Simulation summary

Calculations on chalcopyrite ZnSnP2 [I-42d] (-3% uniaxial strain along [110]) with DFT-PBEsol yield a volume of 21.9 Å³/atom.